DFT results

[DSH] LiHf2N3 (space group P-3m1): calculated direct band gap = 3.973 eV
[hybrid DFT (HSE06)] SnHf2SiO8 (space group Cmmm): calculated direct band gap = 3.630 eV
[hybrid DFT (HSE06)] ordered ZnS₀.₄Se₀.₂Te₀.₄ (space group Cm), (001) in-plane biaxial strain of +2%: calculated direct band gap = 1.955 eV, total energy per atom referenced to zero strain = 5.523 meV/atom, average in-plane stress (tensile positive) = 1.817 GPa
[hybrid DFT (HSE06)] ordered Rb₀.₅Na₀.₅Mg₀.₂₅Zn₀.₇₅As (space group Fmm2), at 1.5 GPa: calculated direct band gap = 1.079 eV
[HSE06+D3(BJ)] Hg₂AsI₂ (space group P1̄), at 4 GPa: calculated direct band gap = 1.988 eV
[hybrid DFT (HSE06)] AlBN₂ (space group P4̄m2): calculated direct band gap = 4.465 eV
[DD-RSH-CAM] MgZnGeS₄ (space group I4̄): calculated direct band gap = 4.184 eV
[DD-PBE0] Ba₃GeO₅ (space group P4̄3m): calculated direct band gap = 4.921 eV
[DD-r2SCANH] GaAlB2N4 (space group Amm2), -2.25% biaxial strain in the (001) plane: calculated direct band gap = 5.353 eV
[r2SCAN+D4] Ga2CS (space group I-42d): calculated direct band gap = 2.046 eV
[MGGAC] CaTiV2O8 (space group I-4m2): calculated direct band gap = 2.247 eV
[vdW-DF-cx] AuCu2PSe4 (space group I-42m), on the lattice of AgCu2PSe4 (remark: doubtful: the gap is so narrow that the bands may be crossed or inverted): calculated direct band gap = 0.160 eV
[DFT (r2SCAN)] In2Al4P3Sb3 (space group P3m1) (remark: doubtful: the gap is so narrow that the bands may be crossed or inverted): calculated direct band gap = 0.037 eV
[DFT (r2SCAN)] InGa₂Al₃Sb₆ (space group P3m1), at 4 GPa: calculated direct band gap = 0.621 eV
[hybrid DFT (HSE06)] MgCdS2 (space group R3m), -0.5% uniaxial strain along [0001]: calculated direct band gap = 2.983 eV
[hybrid DFT (HSE06)] ordered Sn₀.₅Ge₀.₅S₀.₇₅Se₀.₂₅ (space group Cm), (001) in-plane biaxial strain of +1%: calculated direct band gap = 0.226 eV
[hybrid DFT (HSE06)] beta-BeO, -1% uniaxial deformation along [001]: calculated direct band gap = 9.189 eV [measured: unstrained BeO (P63mc): band gap = 10.6 eV]
[hybrid DFT (HSE06)] LaAgOSe (space group P4/nmm): calculated direct band gap = 2.190 eV
[CAM-B3LYP+SOC] YLu₂F₃Br₆ (space group C2/m), -1% uniaxial deformation along [001]: calculated direct band gap = 8.096 eV
[DSH] Na₂MgZrSe₄ (space group P2/m): calculated direct band gap = 1.926 eV
[OFR2] GeTiO₃ (space group R3̄): calculated direct band gap = 1.665 eV
[hybrid DFT (HSE06)] Au8SF6 (space group R-3): calculated direct band gap = 1.637 eV
[DFT (r2SCAN)] Na3GaP2O8 (space group C2/m): calculated direct band gap = 5.260 eV
[DFT (LDA)] AgMn₂InTe₄ (space group I4̄2m), (001) in-plane biaxial strain of +0.75%: calculated direct band gap = 1.035 eV
[DD-r2SCANH] HgCl₂ (space group P3m1), in the HgBr₂ lattice: calculated direct band gap = 4.551 eV [measured: unstrained HgCl2 (Pnma): band gap = 4.4 eV]
[DD-r2SCANH] ordered YAl₀.₅Ga₀.₅WO₆ (space group P3̄), in the Sc₂AlGaW₂O₁₂ lattice: calculated direct band gap = 5.682 eV
[hybrid DFT (HSE06)] ordered Mg₀.₂₅Cd₀.₇₅S₀.₅Se₀.₅ (space group R3m): calculated direct band gap = 1.296 eV
[DFT (PBEsol)] ordered KNa₀.₅Li₀.₅ZnSe₂ (space group C222), in the K₂NaLiZn₂Te₄ lattice: calculated direct band gap = 1.217 eV
[DFT (r2SCAN)] layered hexagonal MgMoN₂, +2% uniaxial deformation along [0001]: calculated direct band gap = 1.874 eV
[hybrid DFT (HSE06)] CoIr₃Sb₄S₄ (space group R3): calculated direct band gap = 2.131 eV
[r2SCAN-L] PbPtO₄ (space group I4₁md): calculated direct band gap = 0.425 eV
[DFT (PBEsol)] TiSi3C4 (space group P3m1), at 2.5 GPa: calculated direct band gap = 1.341 eV